Calculated properties

MgGeP2 [P-4m2] by r2SCAN meta-GGA -> centroid of the Mg-projected phonon DOS 265 cm⁻¹, centroid of the Ge-projected phonon DOS 184 cm⁻¹, centroid of the P-projected phonon DOS 282 cm⁻¹
LaYZn₂As₂O₂ [#99] by r2SCAN meta-GGA -> centroid of the La-projected phonon DOS 134 cm⁻¹, centroid of the Y-projected phonon DOS 163 cm⁻¹, centroid of the Zn-projected phonon DOS 132 cm⁻¹, centroid of the As-projected phonon DOS 151 cm⁻¹, centroid of the O-projected phonon DOS 390 cm⁻¹
ethanol (C₂H₆O) [#7] by r2SCAN+rVV10 -> centroid of the C-projected phonon DOS 751 cm⁻¹, centroid of the H-projected phonon DOS 1669 cm⁻¹, centroid of the O-projected phonon DOS 446 cm⁻¹
NaAu(SO4)2 [P21/c] by r2SCAN meta-GGA -> centroid of the Na-projected phonon DOS 141 cm⁻¹, centroid of the Au-projected phonon DOS 145 cm⁻¹, centroid of the S-projected phonon DOS 664 cm⁻¹, centroid of the O-projected phonon DOS 515 cm⁻¹
ZnNiFeF₆ [#102] by r2SCAN+U -> centroid of the Zn-projected phonon DOS 191 cm⁻¹, centroid of the Ni-projected phonon DOS 234 cm⁻¹, centroid of the Fe-projected phonon DOS 220 cm⁻¹, centroid of the F-projected phonon DOS 296 cm⁻¹
Th(HSO4)2(SO4) [P-1] by r2SCAN meta-GGA -> centroid of the Th-projected phonon DOS 118 cm⁻¹, centroid of the H-projected phonon DOS 1569 cm⁻¹, centroid of the S-projected phonon DOS 694 cm⁻¹, centroid of the O-projected phonon DOS 506 cm⁻¹
Rb₂AgSb [#63] by r2SCAN+rVV10 -> centroid of the Rb-projected phonon DOS 66 cm⁻¹, centroid of the Ag-projected phonon DOS 79 cm⁻¹, centroid of the Sb-projected phonon DOS 97 cm⁻¹
Gd2Ru2O7 [Fd-3m] by r2SCAN meta-GGA -> average phonon frequency 340 cm⁻¹, Debye temp. (from avg. phonon frequency) 653 K, widest gap in the phonon density of states 0 cm⁻¹, zero-point energy correction 63.3 meV/atom, gravimetric heat capacity at constant volume (298 K) 0.341 J/(g K)
HfTaVO₆ [#102] by r2SCAN+U -> centroid of the Hf-projected phonon DOS 150 cm⁻¹, centroid of the Ta-projected phonon DOS 168 cm⁻¹, centroid of the V-projected phonon DOS 287 cm⁻¹, centroid of the O-projected phonon DOS 443 cm⁻¹
Zn₄B₆O₁₂Te [#217] by r2SCAN meta-GGA -> centroid of the Zn-projected phonon DOS 190 cm⁻¹, centroid of the B-projected phonon DOS 818 cm⁻¹, centroid of the O-projected phonon DOS 582 cm⁻¹, centroid of the Te-projected phonon DOS 138 cm⁻¹
Cu2HgGeTe2S2 [Fmm2] by r2SCAN meta-GGA -> centroid of the Cu-projected phonon DOS 112 cm⁻¹, centroid of the Hg-projected phonon DOS 54 cm⁻¹, centroid of the Ge-projected phonon DOS 184 cm⁻¹, centroid of the Te-projected phonon DOS 120 cm⁻¹, centroid of the S-projected phonon DOS 233 cm⁻¹
PdAsS [#198] by r2SCAN meta-GGA -> centroid of the Pd-projected phonon DOS 143 cm⁻¹, centroid of the As-projected phonon DOS 182 cm⁻¹, centroid of the S-projected phonon DOS 251 cm⁻¹
Mg₂InCr₃S₈ [#166] by r2SCAN meta-GGA -> centroid of the Mg-projected phonon DOS 258 cm⁻¹, centroid of the In-projected phonon DOS 125 cm⁻¹, centroid of the Cr-projected phonon DOS 230 cm⁻¹, centroid of the S-projected phonon DOS 259 cm⁻¹
RbLaSi(CN₂)₄ [#82] by r2SCAN meta-GGA -> centroid of the Rb-projected phonon DOS 44 cm⁻¹, centroid of the La-projected phonon DOS 130 cm⁻¹, centroid of the Si-projected phonon DOS 534 cm⁻¹, centroid of the C-projected phonon DOS 859 cm⁻¹, centroid of the N-projected phonon DOS 583 cm⁻¹
Li₂Ta₄O₁₁ [#167] by r2SCAN meta-GGA -> centroid of the Li-projected phonon DOS 265 cm⁻¹, centroid of the Ta-projected phonon DOS 178 cm⁻¹, centroid of the O-projected phonon DOS 461 cm⁻¹
CaMnSn [P4/nmm] by r2SCAN meta-GGA -> centroid of the Ca-projected phonon DOS 155 cm⁻¹, centroid of the Mn-projected phonon DOS 153 cm⁻¹, centroid of the Sn-projected phonon DOS 112 cm⁻¹
Cr₂(SO₄)₃ [#148] by r2SCAN+U -> centroid of the Cr-projected phonon DOS 311 cm⁻¹, centroid of the S-projected phonon DOS 697 cm⁻¹, centroid of the O-projected phonon DOS 531 cm⁻¹
perovskite CaMoO₃ by r2SCAN+U -> centroid of the Ca-projected phonon DOS 205 cm⁻¹, centroid of the Mo-projected phonon DOS 248 cm⁻¹, centroid of the O-projected phonon DOS 414 cm⁻¹
Zr6N [P-31m] by r2SCAN meta-GGA -> centroid of the Zr-projected phonon DOS 151 cm⁻¹, centroid of the N-projected phonon DOS 455 cm⁻¹
ScAlV₂O₆ [#1] by r2SCAN+U -> centroid of the Sc-projected phonon DOS 286 cm⁻¹, centroid of the Al-projected phonon DOS 388 cm⁻¹, centroid of the V-projected phonon DOS 295 cm⁻¹, centroid of the O-projected phonon DOS 461 cm⁻¹
Sr₂Mn₃Sb₂O₂ [#139] by r2SCAN meta-GGA -> average phonon frequency 175 cm⁻¹, Debye temp. (from avg. phonon frequency) 335 K, widest gap in the phonon density of states 7 cm⁻¹, zero-point energy correction 32.5 meV/atom, gravimetric heat capacity at constant volume (298 K) 0.340 J/(g K)
Ba₂Mg₂B₂TeO₁₀ [#64] by r2SCAN meta-GGA -> centroid of the Ba-projected phonon DOS 110 cm⁻¹, centroid of the Mg-projected phonon DOS 296 cm⁻¹, centroid of the B-projected phonon DOS 909 cm⁻¹, centroid of the Te-projected phonon DOS 256 cm⁻¹, centroid of the O-projected phonon DOS 469 cm⁻¹
beta-Ag₂Te by r2SCAN meta-GGA -> average phonon frequency 81 cm⁻¹, Debye temp. (from avg. phonon frequency) 156 K, widest gap in the phonon density of states 0 cm⁻¹, zero-point energy correction 15.1 meV/atom, gravimetric heat capacity at constant volume (298 K) 0.215 J/(g K) [experiment: Debye temperature = 150 K (α, monoclinic, 80 K)]
CsNaPH [#156] by r2SCAN+rVV10 -> centroid of the Cs-projected phonon DOS 54 cm⁻¹, centroid of the Na-projected phonon DOS 145 cm⁻¹, centroid of the P-projected phonon DOS 166 cm⁻¹, centroid of the H-projected phonon DOS 993 cm⁻¹
Ga₂Ti₇O₆ [#12] by r2SCAN meta-GGA -> centroid of the Ga-projected phonon DOS 183 cm⁻¹, centroid of the Ti-projected phonon DOS 261 cm⁻¹, centroid of the O-projected phonon DOS 447 cm⁻¹
Rb3UF7 [Cm] by r2SCAN+U -> centroid of the Rb-projected phonon DOS 85 cm⁻¹, centroid of the U-projected phonon DOS 124 cm⁻¹, centroid of the F-projected phonon DOS 233 cm⁻¹
CoAsS [Pmn21] by r2SCAN meta-GGA -> centroid of the Co-projected phonon DOS 264 cm⁻¹, centroid of the As-projected phonon DOS 214 cm⁻¹, centroid of the S-projected phonon DOS 322 cm⁻¹
InCrF₆ [#148] by r2SCAN+U -> centroid of the In-projected phonon DOS 182 cm⁻¹, centroid of the Cr-projected phonon DOS 343 cm⁻¹, centroid of the F-projected phonon DOS 313 cm⁻¹
CrSnVO₆ [#102] by r2SCAN+U -> centroid of the Cr-projected phonon DOS 304 cm⁻¹, centroid of the Sn-projected phonon DOS 200 cm⁻¹, centroid of the V-projected phonon DOS 294 cm⁻¹, centroid of the O-projected phonon DOS 458 cm⁻¹
stannite Cu2MnSnS4 [I-42m] by r2SCAN meta-GGA -> centroid of the Cu-projected phonon DOS 110 cm⁻¹, centroid of the Mn-projected phonon DOS 159 cm⁻¹, centroid of the Sn-projected phonon DOS 139 cm⁻¹, centroid of the S-projected phonon DOS 259 cm⁻¹
Fe(SeO₄)F [#15] by r2SCAN+U -> centroid of the Fe-projected phonon DOS 253 cm⁻¹, centroid of the Se-projected phonon DOS 341 cm⁻¹, centroid of the O-projected phonon DOS 452 cm⁻¹, centroid of the F-projected phonon DOS 291 cm⁻¹
YMgScSe₄ [#74] by r2SCAN+rVV10 -> centroid of the Y-projected phonon DOS 146 cm⁻¹, centroid of the Mg-projected phonon DOS 233 cm⁻¹, centroid of the Sc-projected phonon DOS 195 cm⁻¹, centroid of the Se-projected phonon DOS 139 cm⁻¹